We ran DFT (r2SCAN) on ScNiB3 (R-3m) and found that its total magnetic moment per atom is 0.0 μ_B/atom.

We ran r2SCAN+D4 on NiPdP4 (P-1) and found that its density is 5.14 g/cm3 and its E_compound − E_competing phases is 23 meV atom⁻¹.

When CdIn2S4 (Fd-3m) is calculated with r2SCAN+rVV10, with faces that a learned potential relaxed and DFT didn't, the formation energy of a 5 nm nanoparticle from MLIP-relaxed slabs (no DFT relaxation) is -0.695 eV per atom.

When the (001) face of Cu2FeS3 (Cc) is calculated with DFT (r2SCAN), the r2SCAN energy change on adsorption of H2O without dissociation is -0.31 eV.